Formula; Case; Functional; Remark; Log10 of the defect's diffusivity in cm²/s (at 100 °C, Fermi level at the conduction band minimum, with trapping at charge 0); Log10 of the defect's diffusivity in cm²/s (at 200 °C, Fermi level at the conduction band minimum, with trapping at charge 0); Log10 of the defect's diffusivity in cm²/s (at 300 °C, Fermi level at the conduction band minimum, with trapping at charge 0); Log10 of the defect's diffusivity in cm²/s (at 400 °C, Fermi level at the conduction band minimum, with trapping at charge 0)
oxygen vacancy (V_O) in amorphous indium gallium oxide with In:Ga = 1:5; N = 180 atoms, sample 7; DD-PBE0 + transition-state theory with r²SCAN prefactors; "a learned potential made the glass; not checked against measurements"; -31.1; -24.6; -20.4; -17.5